Calculated properties

formula	symmetry	theory	states at the Fermi level per eV per atom of its element (Zr 4d)	states at the Fermi level per eV per atom of its element (Ti 3d)
Zr3Ti	Pmmn	r2SCAN	0.66	1.09